DFT results

According to PBE, a two-dimensional (2D) nanosheet of MgSnBr₆ has an effective mass of electrons of 1.10 m0.
At the r2SCAN level, ScAlO3 [R3c] (remark: doubtful) shows an effective mass of electrons of 2.72 m0.
According to r2SCAN, ordered Sn₀.₁Si₀.₄Ge₀.₅ [I4̄, No. 82] (+1.6% strain along the [001] axis, no transverse cell relaxation) has an effective mass of electrons of 0.27 m0.
According to PBE, a two-dimensional (2D) nanosheet of germanium monosulfide (GeS) (isotropic in-plane strain of -1.2%) has an effective mass of electrons of 0.30 m0.
According to PBEsol, a two-dimensional (2D) nanosheet of W₂Se₃O has an effective mass of electrons of 0.76 m0.
According to RPBE, orthorhombic magnesium silicon nitride [Pna2₁, No. 33] (+2% (010) biaxial strain, out-of-plane dimension fixed) has an effective mass of electrons of 0.34 m0.
At the GLLB-SC level, BST50 (BaSrTi₂O₆) [I4mm, No. 107] (+2.4% (001) biaxial strain, out-of-plane dimension fixed) shows an effective mass of electrons of 0.86 m0.
At the rSCAN level, ScInAl2N4 [P3m1] (-2.25% biaxial strain in the (11-20) plane) shows an effective mass of electrons of 0.32 m0.
According to r2SCAN, MgZnSSe [P3m1, No. 156] (P = 6 GPa) has an effective mass of electrons of 0.22 m0.
According to r2SCAN, ordered Cs₀.₅Na₀.₅F [R3̄m, No. 166] has an effective mass of electrons of 0.45 m0.
According to PBEsol, RbGaO2 [Fd-3m] (+1% biaxial strain in the (001) plane) has an effective mass of electrons of 0.31 m0.
At the r2SCAN level, AlB5N3P3 [Cm] (-1.6% biaxial strain in the (001) plane) shows an effective mass of electrons of 0.49 m0.
According to PBE, ordered Hf₀.₂₅Zr₀.₇₅O₂ [I4̄2m, No. 121] (+1.5% strain along the [001] axis, no transverse cell relaxation) has an effective mass of electrons of 0.87 m0.
According to PBEsol, PbCdS₂O₆ [Pm, No. 6] has an effective mass of electrons of 1.09 m0.
According to PBEsol, ZnCd₂Se₂Te [P3m1, No. 156] has an effective mass of electrons of 0.06 m0.
According to PW91, ordered Ge₀.₅Si₀.₅O₂ [P2₁/c, No. 14] (+1% strain along the [010] axis, no transverse cell relaxation) (remark: doubtful: the differences between the cells may be largely numerical noise or rounding) has an effective mass of electrons of 0.36 m0.